Calculated properties

AlGa2P2Sb [Cm], +1% biaxial strain in the (100) plane | GGA-PBEsol (remark: doubtful) | orientationally averaged electronic relative permittivity ε$_{r}$,∞: 11.99 | polarization-averaged long-wavelength refractive index: 3.463
ordered Cd$_{0.5}$Zn$_{0.5}$AlInO$_{4}$ [Cm] | GGA-PBEsol (remark: doubtful) | orientationally averaged electronic relative permittivity ε$_{r}$,∞: 4.360 | polarization-averaged long-wavelength refractive index: 2.088